Computed values

In3AlP3Sb [R3m], +3.38% shear strain between [0001] and [11-20]
functional: DFT-r2SCAN
mean nearest-neighbor separation: 2.551 Å
minimum first-shell coordination distance d_min of Sb: 2.651 Å
d_max from Sb to its first coordination shell: 2.727 Å